DFT results

DFT-r2SCAN gives a complex of hydrogen at an interstitial site and an indium-on-hafnium substitution (H(i)–In(Hf)) in baddeleyite-type hafnium oxide (charge 0, atom: O with 1 H at 0.98 Å, 2 Hf at 2.16 to 2.25 Å and 1 In at 2.22 Å, 1.0 Å from the defect) a ground-state q_Bader(O) of -1.32 e and a defect-induced change in the Bader charge on oxygen of -0.03 e. r²SCAN on r²SCAN+rVV10 geometries gives a surface O atom (bonded to Si, and to Hf of the adsorbate; 0.4 Å below the adsorbate-free surface's top heavy atom) beside the adsorbed product of the step O-Hf(C5H5)(NMe2)2* + iPrOH → O-Hf(C5H5)(NMe2)(OiPr)* + HNMe2 (earlier: HfCp(NMe2)3 binds at O-H and loses NMe2 as HNMe2) on (101) face of alpha-cristobalite SiO2 carrying 4.9 hydroxyls per square nanometre as single silanols (surface coverage 0.61 nm⁻²) (remark: the product may have lower forms) a ground-state partial charge on O from Bader analysis of -1.48 e and a Q_Bader of O (final state, incl. core-hole charge) of -0.84 e.